Simulation summary

We ran TASK on an O vacancy near the interface of amorphous HfO₂ on monolayer WS₂ (layer: amorphous HfO₂, distance from interface 1: 4.2 Å, bonded atoms: 3 Hf) (remark: one site in one model; shallow levels aren't counted; a lower structure may be missing) and found that its energetically favoured defect charge q throughout the energy gap of single-layer WS₂ is 2 e.